Computed values

At the r²SCAN level, Ge at the As position (site 1 of 2) in Ga<sub>4</sub>As<sub>3</sub>Sb [Pmm2] (1 in 12) (remark: doubtful) shows a substitutional energy of 1.09 eV. At the r2SCAN+SOC level, Al at the Sn position in Cs<sub>2</sub>SrSn<sub>2</sub>S<sub>4</sub> [C2/m] (1 in 6) (remark: doubtful: it includes the strain energy of another functional's geometry) shows a substitutional energy of -0.58 eV. At the GGA-PBEsol level, Re substituting for V in D022 VAl3 [I4/mmm] (1 in 9) shows a substitutional energy of 0.56 eV. According to r²SCAN, Mn at the In position (site 2 of 2) in monoclinic InVO<sub>4</sub> [C2/m] (1 in 4) has a substitutional energy of 0.00 eV. According to r²SCAN, Ga substituting for Ge (site 4 of 5) in Ge15Si [Fmm2] (1 in 30) has a substitutional energy of 0.12 eV. At the MACE-MPA-0 (machine-learned potential) level, Se at the Te position (site 2 of 4) in W<sub>3</sub>VS<sub>4</sub>Te<sub>4</sub> [P3m1] (1 in 16) (remark: doubtful: it includes the strain energy of another functional's geometry) shows a substitutional energy of -0.89 eV. According to r²SCAN, In at the Al position in MnAl<sub>12</sub> [Im-3] (1 in 24) has a substitutional energy of 0.73 eV. According to MACE-MPA-0 (machine-learned potential), Si at the Ga position in La<sub>3</sub>Ga [P6<sub>3</sub>/mmc] (1 in 6) has a substitutional energy of -0.08 eV. According to PET-OMat-S (machine-learned potential), Tl at the In position in Ba<sub>2</sub>AuInO<sub>4</sub> [P4/mmm] (1 in 4) has a substitutional energy of 2.64 eV. At the HSE06 level, O at the N position (site 3 of 3) in Ti<sub>4</sub>VC<sub>2</sub>N<sub>3</sub> [R3m] (1 in 12) (remark: doubtful: it includes the strain energy of another functional's geometry) shows a substitutional energy of -2.17 eV. At the HSE06 level, I substituting for Te (site 1 of 2) in Cd2Zn2SeTe3 [C2] (1 in 12) (remark: doubtful: it includes the strain energy of another functional's geometry) shows a substitutional energy of 1.35 eV. According to MACE-MPA-0 (machine-learned potential), Ga at the Ta position in TaPd [P4/nmm] (1 in 16) has a substitutional energy of 0.11 eV. At the r2SCAN+rVV10 level, P at the N position (site 4 of 6) in ScGa<sub>2</sub>Al<sub>3</sub>N<sub>6</sub> [P3m1] (1 in 18) shows a substitutional energy of 3.03 eV. At the HSE06 level, Co at the Pd position in Sc<sub>4</sub>Pd<sub>2</sub>AuIn [R-3m] (1 in 8) shows a substitutional energy of 0.90 eV. At the mBEEF level, Pt at the B position in cubic BAs [F-43m] (1 in 27) (remark: doubtful: it includes the strain energy of another functional's geometry) shows a substitutional energy of 2.38 eV. At the OFR2 level, Li at the Mg position in MgPt<sub>3</sub> [Cmmm] (1 in 8) (remark: doubtful: it includes the strain energy of another functional's geometry) shows a substitutional energy of 0.43 eV. At the MACE-MPA-0 (machine-learned potential) level, Hf substituting for Zr (3-fold site) in Zr3C2Sn [P63/mmc] (1 in 18) shows a substitutional energy of -0.02 eV. According to MS-B86bl, Hf substituting for Cu in CuCNS [P63mc] (1 in 8) (remark: doubtful: it includes the strain energy of another functional's geometry) has a substitutional energy of 2.04 eV. At the HSE06 level, As at the C position in YAlCO [R-3m] (1 in 8) (remark: doubtful: it includes the strain energy of another functional's geometry) shows a substitutional energy of -0.53 eV. According to r²SCAN, Sn substituting for In in Au5InGe [P4/mmm] (1 in 4) has a substitutional energy of 0.56 eV. According to GGA-PBEsol, Cl at the O position (site 7 of 7) in Eu<sub>2</sub>CoS<sub>2</sub>Te<sub>2</sub>O<sub>14</sub> [P-1] (1 in 28) has a substitutional energy of 3.50 eV. At the r²SCAN level, Al at the Zn position in Pd<sub>2</sub>NiZn [P4/mmm] (1 in 8) shows a substitutional energy of -1.09 eV. At the r²SCAN level, Ag substituting for Ni (site 2 of 2) in TiNi4Al5 [P4/mmm] (1 in 16) shows a substitutional energy of 1.79 eV. At the MACE-MPA-0 (machine-learned potential) level, N at the O position (next to 4 Sr) in Sr<sub>2</sub>Ru<sub>2</sub>O<sub>7</sub> [I4<sub>1</sub>/amd] (1 in 28) shows a substitutional energy of 5.34 eV.